First-principles data

Task: estimate the r2SCAN+rVV10 result for the reaction Si-O + NH3 → Si-NH2 + H-O of one molecule with one Si-O bond in HfSiO$_{4}$ (amorphous) (product of attack on a representative 1.62 Å Si–O bond, attacked Si initially coordinated by 4 O, leaving O by 2 Si at 138° to that bond) (remark: a learned potential made the glass; other bonds change too).
Answer: distance of the departing oxygen atom from the attacked silicon atom 3.79 Å, Si···N separation of the attacked centre and the guest molecule's N 1.79 Å, interatomic distance between the reacting molecule's N and the migrating H 2.54 Å and distance d(O–H) between the leaving and transferred atoms 0.97 Å

Q: What does r2SCAN+rVV10 give for the reaction Si-O + CH3OH → Si-OCH3 + H-O of one molecule with one Si-O bond in organosilicate glass (SiCOH) with one methyl group to each Si (modelled as Si22C22O33H66) (at one 1.63 Å bond picked as typical, with the attacked Si bonded to 3 O and 1 C, and the leaving O to 2 Si at an angle of 148° to the bond, in the product) (remark: the glass is a bond-switching model)?
A: The distance of the departing oxygen atom from the attacked silicon atom is 3.48 Å, the Si···O separation of the attacked centre and the guest molecule's O is 1.65 Å, the interatomic distance between the reacting molecule's O and the migrating H is 1.62 Å and the distance d(O–H) between the leaving and transferred atoms is 0.98 Å.